compound & space group & system & method & remark & result \\
\hline
HfB$_2$ & P6/mmm, No. 191 & Os diffusing by the vacancy mechanism, Hf sublattice, paired with V_Hf, rich limits at the elemental references or the onset of spontaneous vacancy formation, other compounds not considered & optB86b-vdW on r²SCAN geometries & the same calculation in r2SCAN missed its lab check; may not be converged with the cell's size; an upper bound; diffusion in real samples may be far faster & Hf-rich activation energy for diffusion via equilibrium vacancies 9.50 eV; B-rich activation energy for diffusion via equilibrium vacancies 6.38 eV \\
bare β-Ga2O3(010) & - & C atom (in C4F5; bonded to F and C, and to O of the surface) of reacted hexafluorobutadiene (split into F (on Ga) and C4F5 (on Ga and O)), coverage 0.73 per nm² & r²SCAN on r²SCAN+rVV10 geometries & the surface is metastable, as it has a lower form; other products may be lower; less sure, as electrons probably drifted into a level that the hole pulls down & final-state Bader charge of C, including the core-hole charge 0.54 e; number of electrons gained by the adsorbate on core-hole formation from Bader analysis, which overestimates the charge transfer 1.15 \\
bare GaN(10-10) & - & C atom (bonded to H and 2 O, and to N of the surface) of intact adsorbed HCOOH, coverage 1.01 per nm² & r²SCAN on r²SCAN+rVV10 geometries & at best metastable, as a reacted form is lower & ground-state Bader charge of C 1.41 e; final-state Bader charge of C, including the core-hole charge 0.26 e; number of electrons gained by the adsorbate on core-hole formation from Bader analysis, which overestimates the charge transfer 0.68 \\
HfZrO$_4$ & P2$_1$, No. 4 & Fe interstitial, atomically ordered alloy & r²SCAN with HSE06 band edges & a lower state may be missing; the carriers may be the host's own; a charge may not be stable & maximum stable charge state 5 e \\
AbC CaB-stacked ZrSSe on HfSe$_2$, with ZrSSe ordered Se-Zr-S from the bottom & - & site letters run upward, cations lowercase and anions uppercase, layers constrained to equal in-plane lattice constants & HSE06-D3(BJ) on r²SCAN+rVV10 geometries & not checked against measurements & Δφ (electrostatic potential in vacuum, above minus below) 47.4 mV \\
IrSi & Pnma, No. 62 & diffusion of interstitial Ar, path through substitutional Ar formed by Si kick-out, along the minimum-D direction [001] & RPBE + harmonic transition-state theory on rescaled r²SCAN geometries and vibrations & not checked against measurements; the small cell strains the interstitial, raising its energy; the small cell strains the saddle, raising its energy; one saddle of the network is mostly a move of host atoms, with an assumed prefactor; a lower path may have been missed; most of the impurity would be trapped at vacancies, so a measured diffusivity would be lower & log₁₀ D (D in m²/s) at 100 °C -46.7; log₁₀ D (D in m²/s) at 400 °C -28.6; log₁₀ D (D in m²/s) at 800 °C -20.2; Arrhenius activation energy E$_a$ of diffusion at 400 °C 3.01 eV; log10 D$_0$ (D$_0$ in m²/s, T = 400 °C) -6.1 \\
unfunctionalized (0001) face of hexagonal La$_2$O$_3$ & - & N atom (bonded to H and 2 Si, and to La of the surface) of intact adsorbed SiMe3(NHSiMe3), 0.83 nm⁻² coverage & r²SCAN on r²SCAN+rVV10 geometries & - & ground-state Bader charge of N -1.97 e \\
amorphous phase of LaAlO$_3$ & - & one Ne atom, guest in the most stable position of one cell, its centre 2.54 Å from the nearest atom of the empty glass, nearest guest–host pair Ne–O at 2.65 Å & rev-vdW-DF2 on r²SCAN+rVV10 geometries & not checked against measurements; a learned potential made the glass & E$_{sol}$ (vs. free gas, < 0 if bound) 0.27 eV \\
O vacancy near the interface of amorphous Al$_2$O$_3$ on single-layer WSe$_2$ & - & 1.7 Å into the amorphous Al2O3 from interface 1, total charge 0, reaction: the O vacancy + H2 → 2 H on its cations & HSE06+D3(BJ) & one path at one site in one model; an end point may not be fully relaxed; may include a change elsewhere in the stack; not checked against measurements & energy change from the isolated neutral site and gaseous H$_2$ to the initial state 0.27 eV; TS energy referenced to the separated reactants, neutral site and gas-phase H$_2$ 1.32 eV; energy change from the isolated neutral site and gaseous H$_2$ to the final state -0.46 eV \\
AlF$_3$(s) & R-3c & etch reaction AlF3(s) + 3 Htfac(g) → Al(tfac)3(g) + 3 HF(g) (tfac = trifluoroacetylacetonate) & r²SCAN+rVV10 & - & overall reaction energy per atom removed 2.07 eV \\
Cl/Si$_{0.5}$Ge$_{0.5}$(100)-(2×1) at a coverage of one Cl on each dimer atom & - & etch step H(g) → H (on the site's neighbour Si), with the surface's Si-Si parted (the first reaction of H• near the Ge-Si back bond of (*Ge)(*Si)(*SiCl)GeCl), near the site: one Si that starts bonded to Si at 2.35, Si at 2.37, Si at 2.38 and Ge at 2.41 Å, 1.22 nm² cell & r²SCAN+rVV10 & one random arrangement of the alloy; the saddle may be that of another motion & change in surface-normal dipole per cell at the TS vs. the pre-reaction surface (outward positive) -0.01 e Å; Hirshfeld charge of the reacting Si in the TS -0.01 e; Hirshfeld charge of the reacting H in the TS -0.03 e \\
a Si vacancy near the interface of pseudomorphic Si on Si0.75Ge0.25(001) & - & 2.0 Å into the Si from interface 1, at a site bonded to 4 Si & HSE06 & one site in one model; shallow levels aren't counted; a nearby site is lower; a lower state of another sort isn't counted & stable charge state at the VBM of Si$_{0.75}$Ge$_{0.25}$ 0.00 e; stable charge state at the CBM of Si$_{0.75}$Ge$_{0.25}$ -2 e \\
amorphous In-Zn oxide (In:Zn = 2:1) & - & O atom (bonded to 3 In and 1 Zn; 3.52 Å from the defect) at an O vacancy (charge 0; the missing O was bonded to 3 In; nearest metals In at 1.6 Å, In at 2.0 Å, In at 2.1 Å, Zn at 3.6 Å and Zn at 3.6 Å) & r2SCAN & such values missed their lab check; a learned potential made the glass & ¹⁷O C_Q 3.11 MHz; asymmetry η$_Q$ of the quadrupole coupling tensor 0.34 \\
corundum (Al$_2$O$_3$) & - & complex formed by La replacing Al and an O-site vacancy, total magnetization (μB): 0 for q = 0, 1 for q = -1 & r2SCAN & such values missed their lab check & 0 K emission peak width (FWHM) for capture of a VBM hole by the -1 charge state 0.64 eV \\
bare (111)-oriented rhodium surface & - & surface Rh atom (bonded to 9 Rh, and to P of the adsorbate; 0.1 Å above the adsorbate-free surface's top heavy atom) beside intact adsorbed PCl3, 1.01 nm⁻² coverage & r²SCAN+rVV10 & at best metastable, as a reacted form is lower & shortest Rh-Rh bond distance 2.68 Å; d$_{max}$(Rh–Rh) 2.76 Å; Rh–P bond length to the adsorbate 2.10 Å \\
bixbyite In$_2$O$_3$ & Ia$\bar{3}$, No. 206 & complex formed by Sn replacing In and an In-site vacancy, at In sites with 6 O neighbors (average 2.18 Å) and 6 O neighbors (average 2.19 Å), spin moment 1 μB in the +1 charge state and 0 μB in the 0 charge state & HSE06 & one charge is never the lowest (negative U) & trap level E$_t$ − E$_v$ (+1/0) 1.90 eV; donor ionization energy (+1/0) 0.71 eV \\
WC & P$\bar{6}$m2, No. 187 & Ge diffusing by the vacancy mechanism, substitutional on the W site, paired with V_W & r2SCAN & this method missed its lab check & activation energy of diffusion at a fixed vacancy concentration 2.59 eV \\
zinc-blende ZnS & F$\bar{4}$3m, No. 216 & Bi replacing S & r²SCAN with HSE06 band edges & this method missed its lab check & maximum stable charge state 2 e; lower limit of the stable charge states -1 e \\
the reaction Zn(Me-amd)* → Zn* + Me-amd* on Co(0001) & - & Me-amd: N,N'-dimethylacetamidinate & harmonic transition-state theory on optB88-vdW//rev-vdW-DF2 & the same calculation in rev-vdW-DF2 missed its lab check on barriers; the saddle has no imaginary mode on a rigid slab & log10(k$_1$/s⁻¹), forward step, T = 200 °C 10.5; log10(k$_1$/s⁻¹), forward step, T = 300 °C 10.6; log10(k$_1$/s⁻¹), forward step, T = 400 °C 10.7; 300 °C reverse rate constant per site at unit coverages, log10(k/s⁻¹) 6.9 \\
ZrSi$_2$ & Cmcm, No. 63 & Cr diffusing by the vacancy mechanism, Zr-site substitution with a V_Zr partner, c < a < b setting & RPBE on r²SCAN geometries & - & magnetic moment of Cr in the lowest-energy state 1.95 Bohr magnetons \\
near-interface oxygen vacancy in a-La$_2$O$_3$/a-HfO$_2$ & - & 4.5 Å deep in the a-La$_2$O$_3$ layer measured from interface 2, bonded to 4 La & r2SCAN & one site in one model; shallow levels aren't counted; a lower structure may be missing & equilibrium trap charge state with E$_F$ at E$_v$ of a-La$_2$O$_3$ 2 e; stable charge state at the CBM of amorphous La$_2$O$_3$ 0.00 e \\
interstitial H in amorphous In-Si-O with an In/Si atomic ratio of 14/1 & - & realization no. 6 of the 152-atom cell, electron chemical potential at the CBM, atomic reference ½H$_2$ & HSE06 (relaxed in HSE06) & a learned potential made the glass; not checked against measurements; the trap may ionise in a larger cell; includes a lasting rearrangement of the glass & energy of formation at the most favourable site as a hydroxyl group with two neighbouring trapped electrons (charge -1) 0.35 eV \\
amorphous Si$_{44}$O$_{66}$ cell representing SiOₓ at x = 1.5 & - & reaction Si-O + HCl → Si-Cl + H-O of one molecule with one Si-O bond, a single typical 1.63 Å bond between the attacked Si (bound to 4 O) and the leaving O (bound to 2 Si, bond angle 156°) & r²SCAN on r²SCAN+rVV10 geometries & not checked against measurements; the glass is a bond-switching model & energy of the unreacted molecule adjacent to the bond vs. the isolated molecule and guest-free glass 0.15 eV \\
C-doped cubic BN (F-43m) with 6.25% of the B sites substituted (5.3×10²¹ cm⁻³) & - & neutral dopants in a periodic supercell, lattice constants fixed at the undoped r2SCAN values, 3m site symmetry, without SOC & HSE06 on r²SCAN geometries & not checked against measurements; the valence band edge is ill-defined & computed centroid of the majority-spin C p-derived in-gap level, measured from the valence band maximum 3.61 eV; computed lower edge of the majority-spin C p in-gap level relative to the valence band maximum 3.43 eV; computed maximum energy of the majority-spin C p-derived gap states above the VBM 3.69 eV; fractional occupation of the in-gap C p level in the majority spin channel 100 %; C weight of the majority-spin C p gap level 46 % \\
F-covered monoclinic ZrO$_2$($\bar{1}$11), 18.0 F atoms/nm² & - & ligand transfer F* + BCl3 → Cl* + BFCl2, which hands Cl to a top Zr atom (originally bonded to 5 F and 3 O; already with 1 Cl in place of as many F), lateral cell area of 1.33 nm² & RPBE//r²SCAN+rVV10 & not checked against measurements; a surface atom is also pulled from its site; the starting surface has a lower form; the surface is metastable, as it has a lower form & energy of the adsorbed products relative to the separated reactants, before desorption -0.19 eV \\
gaseous NbF5(thf) & - & name: pentafluoro(tetrahydrofuran)niobium & G0W0@ωB97X-D3(BJ)//ωB97X-D3(BJ) & not checked against measurements & binding energy of occupied level 1, counted from the highest, with levels of like energy grouped 11.7 eV; binding energy of occupied level 2, counted from the highest, with levels of like energy grouped 13.2 eV; binding energy of occupied level 3, counted from the highest, with levels of like energy grouped 13.5 eV; binding energy of occupied level 4, counted from the highest, with levels of like energy grouped 13.8 eV; binding energy of occupied level 5, counted from the highest, with levels of like energy grouped 13.9 eV; binding energy of occupied level 6, counted from the highest, with levels of like energy grouped 14.4 eV \\
Ru & P6$_3$/mmc, No. 194 & cleavage fracture on a (0001) plane decorated with Y_Ru substitutional defects, Y coverage 3.95 atoms nm⁻² or 1 per 4 primitive 1×1 cells, no net cell charge, cleavage through a 2.13 Å interlayer gap & PBEsol on rescaled r²SCAN geometries & not checked against measurements & rigid ΔW$_{sep}$ per Y atom (doped minus pure crystal) -1.43 eV; ideal cleavage strength (rigid separation, estimated at the opening where the r2SCAN stress peaks) 34.7 GPa; peak traction change Δσ$_{max}$/σ$_{max}$,0 relative to the pure crystal (estimated at the r²SCAN peak opening) -17.6 % \\
Al at the Σ11 (113)[1-10] symmetric tilt grain boundary in fcc Au & - & one solute atom per 0.71 nm² & r2SCAN & only its sign was checked against measurements; a lower, rearranged form isn't counted & solute-induced change in the work of separation per solute atom in the Rice-Wang model, solute staying where cleavage leaves it (negative = embrittling) 0.67 eV; Δ(2γ_int), solute left at its as-cleaved site 0.15 J/m² \\
4H-SiC & P63mc & P on Si's site next to vanadium (V, which isn't a vacancy) on Si's site, 4H polytype, charge 0, spin 1, on the quasi-cubic site of Si and the quasi-cubic site of Si, about C1 symmetry, nucleus: V with 4 C at 2.01 to 2.06 Å, part of the defect and with the most spin & DD-PBE0 on HSE06 geometries & - & spin density integrated over the atom's Voronoi cell 1.828 electrons \\
anatase TiO$_2$ & - & Bi replacing Ti, charge 0, spin 1/2, about D2d symmetry, nucleus: Ti with 6 O at 1.93 to 1.97 Å, 3.17 Å from the atom with the most spin, mean of 4 alike & HSE06 & this charge is never the stable one & principal value of A(⁴⁷Ti) with the smallest magnitude 1.88 MHz; principal titanium-47 hyperfine parameter of intermediate magnitude 2.05 MHz; ⁴⁷Ti principal hyperfine coupling constant (largest in magnitude) 2.91 MHz; core contribution to A$_{iso}$(⁴⁷Ti) 0.74 MHz \\
(10$\bar{1}$4) surface of MnCl$_2$ & - & reaction MnBr* + Cl* + HBr(g) → MnBr2* + HCl(g) at a top Mn atom (originally bonded to 5 Cl), lateral cell area of 1.58 nm² & HSE06-D3(BJ)//r²SCAN+rVV10 & not checked against measurements & reaction energy of the ligand's uptake -0.16 eV \\
Sc-O bond breaking by HCl(aq) in Sc$_2$O$_3$ modeled as a Sc(OH)$_2$(H$_2$O)-OSc(OH)$_2$(H$_2$O) cluster & - & 3 additional explicit water molecules, 1 M preassociated etchant, incoming ligand binds to the metal first & LC-ωPBE-D3(BJ)/SMD//B3LYP-D4 & this method missed its lab check; the metal has fewer neighbors than in many solids, so may react far more easily than its film; the metal may hold too few waters; ωB97M-V's barriers on metals are below measured ones; forms with a further bridge, which can be much lower, were left out & Gibbs energy of activation at 25 °C taken as the largest increase from the reactants or any preceding minimum 43.4 kJ/mol; common logarithm of the transition-state theory (TST) rate per bond per second with 1 molar pre-associated etchant at 25 °C 5.2 \\